ordered W0.5Mo0.5Se2 in P-3m1, no. 164, (0001)-plane biaxial strain: +1.5%; GFN1-xTB (tight binding); energy relative to the unstrained structure 4.710 meV per atom; average in-plane stress (tensile positive) 2.526 GPa
W2Mo2Te5SSe2 in Cm, +2.4% biaxial strain in the (100) plane; HSE03; computed Eg^dir 0.960 eV
Co4B3 in C2/c, no. 15, +0.5% strain applied along the [001] axis; DFT-PBE; longest center-to-vertex distance in the Co coordination polyhedron 2.235 angstrom; strain averaged over the two transverse directions -0.147 %
2H-tin disulfide in P-3m1, no. 164, +1% strain applied along the [1-100] axis; DFT (LDA); computed Eg^dir 1.361 eV; vs experimental value: unstrained SnS2 (CdI2 type (C6), P-3m1): smallest direct gap = 2.88 eV (direct transition, optical absorption)